Calculated properties

With PBE0-D4//rev-vdW-DF2, we obtain for solid In(C6H14NS)2Cl (C6H14NS has SMILES CN(C)CC(C)(C)[S-]) (molecular crystal, space group P212121, 4 formula units per primitive cell) (remark: the same calculation in rev-vdW-DF2 missed its lab check on differences between like compounds) a sublimation energy at 0 K without ZPE of 117.6 kJ/mol, an estimated sublimation enthalpy ΔH_sub at 298 K (static ΔE_sub − 2RT) of 112.6 kJ/mol and a D4 dispersion correction to the static sublimation energy of 115.5 kJ/mol.
Calculations on a C atom (bonded to H and 2 C; one of 3 alike) of intact adsorbed pyridine on bare Al(111) (coverage 0.91 per nm²) with PBEsol ΔSCF on r²SCAN+rVV10 geometries (remark: its lab check passed, but had no case like this; a charge-transfer final state, so the main line may lie higher) yield a binding energy of the C 1s photoemission line (zero at the Fermi level, calibrated using one measured line) of 285.08 eV.
Calculations on Y in place of Zr paired with a vacancy of O at the 180° domain wall on (100) in polar orthorhombic (Pca21) ZrO2 (with the tetragonal pattern kept and the polar layers in register, charge +1, defect at (0, 0, 0) and (0.25, -0.25, 0.25) of the non-polar parent's cell, 3-fold O site, one defect per 51 Å² of wall) with LDA on r²SCAN+rVV10 geometries (remark: not checked against measurements; the defect changes its form as the wall passes; uncorrected for its images' field, which can attract the wall) yield an absolute energy difference between the two domains of 0.135 eV.
With rev-vdW-DF2, we obtain for the reaction Cu(CH3C(O)CHC(CH2)O)* → Cu* + CH3C(O)CHC(CH2)O* on Cu(111) (remark: this method puts whole depositions too far uphill) a reaction energy with each species adsorbed separately of 0.41 eV.
Calculations on a stack of monoclinic HfO2(010) between Pt(111) electrodes (interface 1) with DFT-r2SCAN (remark: one small model of the interface; the same calculation in HSE06 failed its lab check on electron barriers) yield an energy separation of the Fermi level above the oxide valence band maximum of 2.32 eV.
With DFT-r2SCAN, we obtain for an In atom (neighbours O at 2.11, 2.15, 2.21, 2.25 and 2.31 Å; H at 1.90 Å; nearest metal In at 3.18 Å; 1.9 Å from the defect) at interstitial H (charge -1; as H on metal; nearest metals In at 1.9 Å, In at 2.0 Å, In at 2.8 Å, In at 2.8 Å and In at 3.1 Å) in glassy In₂O₃ (remark: such values missed their lab check, which had only other elements; a learned potential made the glass; usually not the lowest form at this charge; includes a lasting rearrangement of the glass) a ¹¹⁵In C_Q of -187 MHz and an EFG asymmetry parameter η of 0.65.
Calculations on vacant O site near the boundary between non-crystalline HfO₂ and non-crystalline InGa₃Zn₂O₈ (0.7 Å into the amorphous InGa3Zn2O8 from interface 1, total charge 0, reaction: the O vacancy + H2 → 2 H on its cations) with HISS (remark: one path at one site in one model; an end point may not be fully relaxed; may include a change elsewhere in the stack; the products have a lower arrangement; not checked against measurements) yield an Ea,rev of 0.54 eV and a reaction energy, ΔE of 1.02 eV.
Calculations on Ga-site Be (BeGa) in beta-Ga₂O₃ (space group C2/m, no. 12) (tetrahedral Ga site, charge -1, no free-carrier scattering, 1e20 defects/cm³, 300 K, relaxation-time approximation) with PBEsol (partly with r²SCAN force constants) + T-matrix and Boltzmann transport (remark: the same calculation in r2SCAN missed its lab check on dopants that give free carriers; the defect's scattering is probably a little low; the change in the bonds probably reaches beyond the atoms calculated) yield a phonon frequency f_50 at 50% of the accumulated κph of 2.1 THz and a phonon mean free path at 50% cumulative thermal conductivity of 82 nm.
Calculations on acetone adsorbed on Si(100)-(2×1), with one OH and one H on each dimer, and every OH on the same side of the row (coverage 0.85 per nm², intact) with RPBE-D3//r²SCAN+rVV10 (remark: not checked against measurements; at best metastable, as a reacted form is lower in r2SCAN+rVV10) yield an adsorption energy, negative when adsorption is favourable of -0.63 eV.
Calculations on Si-site Au (AuSi) in β-Si₃N₄ (charge -2, spin 1/2, about C1 symmetry, nucleus: N with 2 Si at 1.65 Å and 1 Au at 2.04 Å, 2.04 Å from the atom with the most spin) with r²SCAN on HSE06 geometries yield a ¹⁴N nuclear quadrupole coupling constant of -2.08 MHz and a net spin within the atom's Voronoi cell of 0.088 electrons.
With CCSD(T)//ωB97X-D3(BJ), we obtain for gaseous LaCp (name: (cyclopentadienyl)lanthanum) (remark: not checked against measurements; a ground state's spin is unsure) an adiabatic ionization energy of 4.88 eV.
Calculations on an inhibitor layer of butanethiol (bound by BuSH → C4H9S* + ½ H2) on bare Ru(0001) (1.57 nm² cell) with rev-vdW-DF2//r²SCAN+rVV10 (remark: r2SCAN+rVV10 missed its lab check on layers' densities and losses) yield a differential reaction energy per molecule between coverages of 0 and 0.6 nm⁻² of -2.64 eV, a differential reaction energy per molecule between coverages of 0.6 and 1.3 nm⁻² of -2.56 eV, a differential reaction energy per molecule between coverages of 1.3 and 1.9 nm⁻² of -2.50 eV, a differential reaction energy per molecule between coverages of 1.9 and 2.5 nm⁻² of -2.46 eV, a differential reaction energy per molecule between coverages of 2.5 and 3.8 nm⁻² of -2.17 eV and a differential reaction energy per molecule between coverages of 3.8 and 4.4 nm⁻² of -2.06 eV.